Calculated properties

formula & symmetry & functional & DOS within ~0.2 eV of E_F [states/eV per atom] \\
\hline
ZrS & P4/nmm & HSE12s & 0.569 \\
ZrWGe2Si2 & C2/m, No. 12 & SOGGA & 0.298 \\